Simulation summary

| Crystal | Space group | Case | Method | Result |
|---|---|---|---|---|
| γ-GaSe | - | +0.8% [11-20] uniaxial strain | rVV10 | total energy per atom referenced to zero strain 0.385 meV atom⁻¹; applied uniaxial stress (σ > 0 for tension) 0.596 GPa |
| GaAlAsSb | Pmc21 | (100) in-plane biaxial strain of +0.5% | r2SCAN | total energy per atom referenced to zero strain 0.555 meV atom⁻¹; ⟨σ∥⟩ (tension positive) 0.686 GPa |
| ScAlN2 | Pmmn | -1.5% [100] uniaxial strain | BLYP | total energy per atom referenced to zero strain 3.252 meV atom⁻¹; applied uniaxial stress (σ > 0 for tension) -6.686 GPa |
| GeSi3 | P3m1 | -1.2% biaxial strain in the (0001) plane | WC | total energy per atom referenced to zero strain 4.145 meV atom⁻¹; ⟨σ∥⟩ (tension positive) -2.689 GPa |
| W2AlGaS8 | Cm | shear strain of +2.25% between the [010] and [100] directions | r2SCAN | total energy per atom referenced to zero strain 1.153 meV atom⁻¹; stress in shear 0.854 GPa |
| Ca2SnO4 | Pbam | -1.5% biaxial strain in the (001) plane | PET-MAD-S 1.6 (machine-learned potential) | total energy per atom referenced to zero strain 4.777 meV atom⁻¹; ⟨σ∥⟩ (tension positive) -3.978 GPa |
| Ga5P2As2Sb | R3m | +1% biaxial strain in the (10-10) plane, other dimensions held | PBEsol | total energy per atom referenced to zero strain 2.194 meV atom⁻¹; ⟨σ∥⟩ (tension positive) 1.560 GPa |
| AgAlSiS4 | I-4 | (001)-plane biaxial strain: +1%, cell clamped out of plane | r2SCAN+D4 | total energy per atom referenced to zero strain 1.224 meV atom⁻¹; ⟨σ∥⟩ (tension positive) 0.885 GPa |
| δ-Pd2Al3 | - | (11-20) in-plane biaxial strain of +1% | EAM (force field) | total energy per atom referenced to zero strain -3.408 meV atom⁻¹; ⟨σ∥⟩ (tension positive) -2.132 GPa |
| B2AsSb | P-4m2 | +3% shear strain between [100] and [001] | PBEsol | total energy per atom referenced to zero strain 5.271 meV atom⁻¹; stress in shear 3.581 GPa |
| zincblende CdS | F-43m | uniaxial [001] strain of +1%, laterally clamped | rVV10 | total energy per atom referenced to zero strain 0.328 meV atom⁻¹; applied uniaxial stress (σ > 0 for tension) 0.661 GPa |
| CsRb5Au2Br4 | C2/m | -1% biaxial strain in the (001) plane | PBEsol | total energy per atom referenced to zero strain 0.387 meV atom⁻¹; ⟨σ∥⟩ (tension positive) -0.151 GPa |
| BeCdSn2SbAs3 | Cm | (001) in-plane biaxial strain of -2.4% | PBEsol | total energy per atom referenced to zero strain 7.943 meV atom⁻¹; ⟨σ∥⟩ (tension positive) -2.089 GPa |
| zinc-blende BeS | F-43m | +2% biaxial strain in the (110) plane | r2SCAN+D3(BJ)-ATM | total energy per atom referenced to zero strain 7.994 meV atom⁻¹; ⟨σ∥⟩ (tension positive) 4.369 GPa |
| CaHgI2 | R-3m | (11-20)-plane biaxial strain: +4.5%, cell clamped out of plane | rev-vdW-DF2 | total energy per atom referenced to zero strain 10.16 meV atom⁻¹; ⟨σ∥⟩ (tension positive) 0.754 GPa |
| MgCd3SeTe3 | Pmm2 | +2% uniaxial strain along [010], other dimensions held | r2SCAN | total energy per atom referenced to zero strain 2.747 meV atom⁻¹; applied uniaxial stress (σ > 0 for tension) 1.311 GPa |
| CsSbCl6 | R-3 | (0001) in-plane biaxial strain of +1.2% | PET-OMat-S (machine-learned potential) | total energy per atom referenced to zero strain 0.197 meV atom⁻¹; ⟨σ∥⟩ (tension positive) 0.081 GPa |
| zinc-blende BP | F-43m | -3.6% uniaxial strain along [001] | r2SCAN | total energy per atom referenced to zero strain 16.21 meV atom⁻¹; applied uniaxial stress (σ > 0 for tension) -12.12 GPa |
| RbKBr2F2 | Cmcm | +1.5% biaxial strain in the (100) plane | r2SCAN | total energy per atom referenced to zero strain 1.877 meV atom⁻¹; ⟨σ∥⟩ (tension positive) 0.758 GPa |
| VFeF6 | R-3 | (0001)-plane biaxial strain: +2%, cell clamped out of plane | MACE-MPA-0 (machine-learned potential) | total energy per atom referenced to zero strain 2.389 meV atom⁻¹; ⟨σ∥⟩ (tension positive) 1.359 GPa |
| tetragonal zircon BiVO4 | I41/amd | (001) in-plane biaxial strain of +2.25% | PET-OMAD-S (machine-learned potential) | total energy per atom referenced to zero strain 7.627 meV atom⁻¹; ⟨σ∥⟩ (tension positive) 3.585 GPa |
| open-framework Si (Si24) | Cmcm | -1.6% [010] uniaxial strain | spline MEAM (force field) | total energy per atom referenced to zero strain 3.789 meV atom⁻¹; applied uniaxial stress (σ > 0 for tension) -3.533 GPa |
| Cu2SiS3 | Cmc21 | -2% biaxial strain in the (001) plane | PBEsol | total energy per atom referenced to zero strain 7.972 meV atom⁻¹; ⟨σ∥⟩ (tension positive) -3.802 GPa |
| Pt | Fm-3m | +3% uniaxial strain along [111], other dimensions held | GFN1-xTB (tight binding) | total energy per atom referenced to zero strain 7.244 meV atom⁻¹; applied uniaxial stress (σ > 0 for tension) 4.123 GPa |